Within r²SCAN, a (10-11) slab of rhombohedral ScRh3Si7 (scandium rhodium silicide) (R-3c, no. 167) (top layer Si, then Si, RhSi and Si) is found to have an E_vac − EF of 4.6 eV.
Within r²SCAN, a (111) slab of C15 Al2Sc (Fd-3m, no. 227) (top layer Sc, then Al) is found to have an E_vac − EF of 3.6 eV.
The (10-10) surface of YMgGa (P-62m) (ending in Ga over Y) was studied in r²SCAN, where its E_vac − EF equals 3.9 eV.
A (001) slab of tetragonal Zr3Cu4Si6 (zirconium copper silicide) (I4/mmm, no. 139) (top layer a half-occupied layer of Si, then 2 Cu) was studied in r²SCAN, where its E_vac − EF equals 5.1 eV.